Formula & Space group & Method & Result \\
\hline
Ca$_{2}$Rh$_{3}$GaSi$_{4}$ & P$\bar{4}$m2 & r2SCAN & volume 16.9 Å³ per atom \\
V$_{5}$Mo$_{4}$Zn & P4/mmm & r2SCAN & interband ε2 (3 eV) 22; interband ε2 (5 eV) 14 \\
CsMnPaSe4 & P21/m & r2SCAN+rVV10 & nearest neighbours (Mn–Se) 2.42 Å; nearest neighbours (Pa–Se) 2.77 Å; nearest neighbours (Cs–Se) 3.41 Å \\
Sc3GaS2 & Immm & r2SCAN & electrons per atom (filled shells, Sc 3d) 1.9; band centre from the Fermi level (filled shells, Sc 3d) -2.81 eV; electrons per atom (filled shells, Ga 4s) 1.3; band centre from the Fermi level (filled shells, Ga 4s) -6.30 eV; electrons per atom (filled shells, Ga 4p) 2.6; band centre from the Fermi level (filled shells, Ga 4p) -1.57 eV \\
Y2Ru & P-62m & r2SCAN & interband ε2 (0.5 eV) 89; interband ε2 (0.75 eV) 61; interband ε2 (1 eV) 35; interband ε2 (1.25 eV) 25; interband ε2 (1.5 eV) 26; interband ε2 (2 eV) 24 \\
Al$_{2}$Au$_{2}$Nd & No. 129 & r2SCAN & electrons per atom (filled shells, Nd 5d) 2.2; band centre from the Fermi level (filled shells, Nd 5d) -2.20 eV; electrons per atom (filled shells, Au 5d) 9.6; band centre from the Fermi level (filled shells, Au 5d) -5.47 eV; electrons per atom (filled shells, Al 3p) 2.4; band centre from the Fermi level (filled shells, Al 3p) -3.14 eV \\
Cs2MoS4 & Pnma & r2SCAN+rVV10 & calculated band gap 1.97 eV \\
Sr$_{2}$Pd$_{3}$PtZn$_{4}$ & P$\bar{4}$m2 & r2SCAN & states at the Fermi level per eV per atom of its element (Sr 4d) 0.27; states at the Fermi level per eV per atom of its element (Pd 4d) 0.10; states at the Fermi level per eV per atom of its element (Pt 5d) 0.12; states at the Fermi level per eV per atom of its element (Zn 3d) 0.005 \\
Rb$_{2}$NaGaBi$_{2}$ & Ibam & r2SCAN+rVV10 & energy of formation -0.47 eV per atom \\
BaGeS$_{2}$ & P2$_{1}$/c & r2SCAN+rVV10 & electrons per atom (filled shells, Ba 5p) 6.0; band centre from the valence band top (filled shells, Ba 5p) -12.36 eV; electrons per atom (filled shells, Ge 4s) 1.7; band centre from the valence band top (filled shells, Ge 4s) -6.78 eV; electrons per atom (filled shells, Ge 4p) 2.2; electrons per atom (filled shells, S 3p) 4.9 \\
SrB$_{4}$O$_{7}$ & Pmn2$_{1}$ & r2SCAN & hole mass (along c) 2.5 m_e; hole mass (along a) 11 m_e; hole mass (along b) 12 m_e \\
C$_{20}$H$_{14}$BrClN$_{2}$O$_{2}$ & P$\bar{1}$ & r2SCAN+rVV10 & electron density of states mass 13 m_e; effective density of conduction states at 300 K 1.2e+21 per cm³; distance to the next conduction band 0.00 eV; hole mass 32 m_e; hole density of states mass 11 m_e; effective density of valence states at 300 K 9.2e+20 per cm³ \\
BaPtGeSi2 & I4mm & r2SCAN & calculated band gap 0.00 eV \\
Cu$_{2}$Au$_{6}$Ge & C2/m & r2SCAN & field gradient Vzz (Cu) -0.66 ×10²¹ V/m²; field gradient's asymmetry (Cu) 0.26; quadrupole coupling size (Cu) 3.53 MHz; highest NQR line (Cu) 1.78 MHz; field gradient Vzz (Ge) 4.41 ×10²¹ V/m²; field gradient's asymmetry (Ge) 0.39 \\
Cs$_{2}$PbI$_{3}$Cl & Immm & r2SCAN+rVV10 shifted to the HSE06 gap & refractive index at 589 nm (along a) 1.97; refractive index at 589 nm (along b) 2.38; refractive index at 589 nm (along c) 2.09 \\
Ba$_{4}$Pb$_{2}$Zn$_{4}$B$_{14}$O$_{31}$ & P1 & r2SCAN & distance to the next valence band 0.07 eV \\
MnSeAt & Pmmn & r2SCAN+rVV10 & net moment 1.33 μB per atom \\
Ta$_{2}$WTe$_{6}$ & C2/m & r2SCAN+rVV10 & volume 26.9 Å³ per atom \\
Ta$_{5}$W$_{4}$Cr & P4/mmm & r2SCAN & volume 16.5 Å³ per atom \\
SrNiGe$_{2}$Si & I4mm & r2SCAN & mean Bader charge (Sr) 1.36 e; mean Bader charge (Ni) -0.48 e; mean Bader charge (Ge) -0.28 e; mean Bader charge (Si) -0.33 e \\
C$_{5}$H$_{18}$N$_{2}$O$_{21}$Se$_{6}$V$_{3}$ & P1 & r2SCAN+U+rVV10 & elastic constant (C24) 2.8 GPa; elastic constant (C25) 0.3 GPa; elastic constant (C26) 7.8 GPa; elastic constant (C34) -3.2 GPa; elastic constant (C35) 4.6 GPa; elastic constant (C36) -3.2 GPa \\
Pt2Al & Pmma & r2SCAN & mean Bader basin volume (Pt) 19.4 Å³; mean Bader basin volume (Al) 5.0 Å³ \\
ordered LiHf$_{0.5}$Ti$_{0.5}$RhGe & P$\bar{4}$m2 & r2SCAN & energy above hull 0.0 meV/atom; cohesive energy 4.87 eV/atom; density 8.63 g/cm³; formation energy with spin-orbit coupling -0.766 eV/atom \\
CuGaCrO4 & P4122 & r2SCAN+U shifted to the HSE06 gap & calculated onset above band gap 0.00 eV; onset of direct absorption at 10 per μm 2.44 eV; direct absorption at 589 nm 0.00 per μm; efficiency of an ideal solar cell 0.5 μm thick by direct absorption 15.1 % \\